DFT results

rutile-type iridium dioxide, point defect V_O (q = 0), 24 atoms per supercell by GGA-PBEsol => average outward breathing displacement of the defect's nearest neighbours -0.128 Å, largest displacement magnitude among host-lattice atoms 0.200 Å